Calculated properties

ZrHfO4 [P2_1/m], (010) in-plane biaxial strain of -1%; PBE; lattice constant a: 5.201 Å; lattice constant b: 3.636 Å; lattice constant c: 7.137 Å; density: 8.212 g/cm³; mean distance to the nearest neighbour: 2.068 Å; shortest distance from Hf to its first shell of neighbours: 2.057 Å
VTaC2 [P6_3mc], external pressure of 5 GPa; PBEsol; lattice constant a: 3.513 Å; lattice constant c: 8.761 Å; density: 9.076 g/cm³; mean distance to the nearest neighbour: 1.981 Å; mean distance from the V site to its 4 nearest neighbours: 2.007 Å
In4PAs3 [P-43m]; r²SCAN; lattice constant a: 6.057 Å; density: 5.344 g/cm³; mean distance to the nearest neighbour: 2.602 Å
W3NbC4 [Imm2], (100) in-plane biaxial strain of +1.5%; PBE; lattice constant a: 2.921 Å; lattice constant b: 11.61 Å; lattice constant c: 5.198 Å; density: 13.05 g/cm³; mean distance to the nearest neighbour: 2.224 Å; shortest distance from C to its first shell of neighbours: 2.210 Å
MoHfLi2O6 [R3]; PBE; lattice constant a: 5.203 Å; lattice constant c: 13.93 Å; density: 5.862 g/cm³; mean distance to the nearest neighbour: 1.951 Å
GeSi2O6 [C222], (001) in-plane biaxial strain of +2.4%; PBEsol; lattice constant a: 5.266 Å; lattice constant b: 9.262 Å; lattice constant c: 5.492 Å; density: 2.787 g/cm³; mean distance to the nearest neighbour: 1.636 Å; shortest distance from Si to its first shell of neighbours: 1.622 Å
Al6EuLi6 [C2/m]; PBE+U; lattice constant a: 10.88 Å; lattice constant b: 9.351 Å; lattice constant c: 5.266 Å; β of the conventional cell: 118.6 °
MoW [Cmmm]; PBEsol; lattice constant a: 3.146 Å; lattice constant b: 4.459 Å; lattice constant c: 4.433 Å; density: 14.95 g/cm³; mean distance to the nearest neighbour: 2.718 Å; shortest distance from W to its first shell of neighbours: 2.718 Å
MoHfN2 [P-6m2]; PBE; lattice constant a: 2.981 Å; lattice constant c: 11.48 Å; density: 11.37 g/cm³; mean distance to the nearest neighbour: 2.234 Å; shortest distance from Hf to its first shell of neighbours: 2.259 Å; longest distance from Hf to its first shell of neighbours: 2.268 Å
TiOHCl [Pmm2], -1.6% biaxial strain in the (001) plane; PBEsol; lattice constant a: 2.917 Å; lattice constant b: 2.940 Å; lattice constant c: 5.474 Å; density: 3.549 g/cm³; mean distance to the nearest neighbour: 1.635 Å; shortest distance from H to its first shell of neighbours: 0.996 Å
HgAc4LiGe2 [R-3m]; r²SCAN; lattice constant a: 5.590 Å; lattice constant c: 27.52 Å; density: 8.435 g/cm³; mean distance to the nearest neighbour: 3.372 Å
ZnCdO2 [P3m1], (0001) in-plane biaxial strain of -1%; PBE; lattice constant a: 3.396 Å; lattice constant c: 5.730 Å; density: 6.087 g/cm³; mean distance to the nearest neighbour: 2.039 Å; shortest distance from Zn to its first shell of neighbours: 1.963 Å; longest distance from Zn to its first shell of neighbours: 2.053 Å